Simulation summary

We ran PBEsol on B$_{7}$NP$_{6}$ (No. 119) and found that its CBM effective mass is 0.32 m₀.
When TaIrSi (F-43m) is calculated with r2SCAN, the CBM effective mass is 0.27 m₀.
When Ba$_{3}$TiSn$_{2}$O$_{9}$ (No. 164) is calculated with AM05, the CBM effective mass is 0.35 m₀.
We ran PBEsol on ZnGa$_{2}$Te$_{2}$Se$_{2}$ (No. 5) and found that its CBM effective mass is 0.19 m₀.
When In$_{2}$PAs (No. 11) is calculated with LDA (remark: doubtful: the gap is so narrow that the bands may be inverted), the CBM effective mass is 0.13 m₀.
We ran TASK on ZnGa$_{2}$HfN$_{4}$ (No. 121) and found that its CBM effective mass is 0.37 m₀.
We ran SG4 on NaAgLi$_{2}$ZrO$_{4}$ (No. 8) and found that its CBM effective mass is 0.57 m₀.
We ran r²SCAN+D3(BJ) on Zr$_{2}$S$_{3}$Se (No. 164) and found that its CBM effective mass is 0.52 m₀.
We ran r²SCAN+D3(BJ) on Zn3NF3 (Pm-3m) and found that its CBM effective mass is 0.29 m₀.
We ran LMBJ on In$_{2}$TiCl$_{6}$ (No. 12) and found that its CBM effective mass is 1.81 m₀.
We ran r2SCAN on NaIF$_{2}$ (No. 194) and found that its CBM effective mass is 0.71 m₀.
When BeHg$_{2}$Zn$_{2}$Se$_{5}$ (No. 119) is calculated with r²SCAN+rVV10, the CBM effective mass is 0.09 m₀.